Simulation summary

According to DFT-r2SCAN, orthorhombic GdZn3 [Cmcm] has a Drude plasma energy ħΩ_p of 4.17 eV, a root-mean-square Fermi velocity of 4.74 ×10⁵ m/s, an interconnect figure of merit ρλ of 15.4 ×10⁻¹⁶ Ω m², a ħω_p,min of 4.02 eV, a maximum plasma energy ħω_p of 4.31 eV and a ρλ along the most favorable axis of 14.8 ×10⁻¹⁶ Ω m². According to DFT-HSE06, tetragonal Mg2ZnMoN4 [I-42m] has a theoretical minimum direct band gap of 3.21 eV and a bandgap calculated with spin–orbit coupling (SOC) of 2.75 eV. According to DFT-r2SCAN, monoclinic Sc8IrAu2 [C2/m] has an elastic stiffness constant C11 of 142 GPa, an elastic stiffness constant C12 of 54.9 GPa, an elastic stiffness constant C13 of 62.6 GPa, an elastic stiffness constant C22 of 155 GPa, an elastic stiffness constant C23 of 61.6 GPa and an elastic stiffness constant C33 of 148 GPa. At the DFT-r2SCAN level, RhIrTaO6 [P42nm] shows an avg. Bader vol. (Rh) of 11.6 Å^3, an avg. Bader vol. (Ir) of 12.2 Å^3, an avg. Bader vol. (Ta) of 9.1 Å^3 and an avg. Bader vol. (O) of 11.1 Å^3. At the DFT-r2SCAN level, rhombohedral CuZnSe2 [R3m] shows a Re(ε) at 633 nm of 0.22 and a dielectric loss factor ε″ at 633 nm wavelength of 0.75. According to r2SCAN+U, monazite-type cerium(III) phosphate has an on-site magnetic moment m_Ce of 0.95 Bohr magnetons. According to r2SCAN+rVV10, monoclinic K2Sc2HfSe6 [C2/m] has an avg. Bader vol. (K) of 21.7 Å^3, an avg. Bader vol. (Sc) of 10.7 Å^3, an avg. Bader vol. (Hf) of 13.2 Å^3 and an avg. Bader vol. (Se) of 36.2 Å^3. According to DFT-r2SCAN, YRh4Zn8 [I4/mmm] has a spectral width of the indefinite-permittivity range of 0.00 eV and an interband ε2 averaged over 800–2500 nm of 36.